DFT results

Q: What does HSE give for the (100) surface of RuCo2Ni3Al6 in P2/m (12.1 Å film)?
A: The D(E) averaged from about 0.2 eV below to about 0.2 eV above E_F is 0.215 states/eV per atom, the degree of spin polarisation around E_F is 10.13 % and the maximum local spin moment is 1.712 Bohr magnetons.

Task: estimate the GGA-PBEsol result for the orthorhombic ZrSb(010) surface in Cmcm, no. 63 (10.4-Å-thick slab).
Answer: D(E) averaged from about 0.2 eV below to about 0.2 eV above E_F 0.730 states/eV per atom

Q: What does GGA-PBEsol give for the tetragonal Cu4Pt(101) surface in I4/mmm, no. 139 (10.8-Å-thick slab)?
A: The D(E) averaged from about 0.2 eV below to about 0.2 eV above E_F is 0.397 states/eV per atom.

Task: estimate the HSE result for tetragonal InPt2La2 in P4/mbm, no. 127 (remark: doubtful).
Answer: D(E) averaged from about 0.2 eV below to about 0.2 eV above E_F 0.362 states/eV per atom

Q: What does HSE give for the (101) surface of Mg5Ag4Zn in P4/mmm (9.8 Å film)?
A: The D(E) averaged from about 0.2 eV below to about 0.2 eV above E_F is 0.352 states/eV per atom.

Task: estimate the HSE result for a slab model of the (110) surface of RhWTi2 (approximately 9 Å thick, with Zr on the outermost Ti sites).
Answer: D(E) averaged from about 0.2 eV below to about 0.2 eV above E_F 0.720 states/eV per atom

Task: estimate the HSE result for the hexagonal GaSc3O(10-10) surface in P6_3/mmc, no. 194 (21.0-Å-thick slab).
Answer: D(E) averaged from about 0.2 eV below to about 0.2 eV above E_F 0.752 states/eV per atom

Q: What does r²SCAN give for HfZrBiSb in P-3m1?
A: The D(E) averaged from about 0.2 eV below to about 0.2 eV above E_F is 0.346 states/eV per atom.

Q: What does r2SCAN+SOC give for the trigonal PdPt2Te6(11-20) surface in P-31m, no. 162 (10.5-Å-thick slab)?
A: The D(E) averaged from about 0.2 eV below to about 0.2 eV above E_F is 0.435 states/eV per atom.

Task: estimate the N12 result for monoclinic Sn4Au2Ni in C2/m, no. 12.
Answer: D(E) averaged from about 0.2 eV below to about 0.2 eV above E_F 0.382 states/eV per atom

Task: estimate the GAM result for the tetragonal Zn3Cu2Nb(110) surface in P4/mmm, no. 123 (6.0-Å-thick slab) (remark: doubtful).
Answer: D(E) averaged from about 0.2 eV below to about 0.2 eV above E_F 0.715 states/eV per atom

Q: What does r²SCAN give for the trigonal Ga2V3TaC2(11-20) surface in P3m1, no. 156 (7.4-Å-thick slab)?
A: The D(E) averaged from about 0.2 eV below to about 0.2 eV above E_F is 0.657 states/eV per atom.

Q: What does SOGGA give for a slab model of the (001) surface of Cu5Pt6Sb (slab thickness of about 12 Å, surface indexed in the ordered cell)?
A: The D(E) averaged from about 0.2 eV below to about 0.2 eV above E_F is 0.478 states/eV per atom.

Q: What does HSE give for the hexagonal CuY2Mg3(10-10) surface in P6_3/mmc, no. 194 (15.2-Å-thick slab)?
A: The D(E) averaged from about 0.2 eV below to about 0.2 eV above E_F is 0.647 states/eV per atom.

Q: What does OFR2 give for the orthorhombic InAu(001) surface in Cmcm, no. 63 (12.8-Å-thick slab) (remark: doubtful)?
A: The D(E) averaged from about 0.2 eV below to about 0.2 eV above E_F is 0.376 states/eV per atom.

Q: What does rev-vdW-DF2 give for the orthorhombic AgMgBa(001) surface in Pnma, no. 62 (17.9-Å-thick slab) (remark: doubtful)?
A: The D(E) averaged from about 0.2 eV below to about 0.2 eV above E_F is 0.694 states/eV per atom.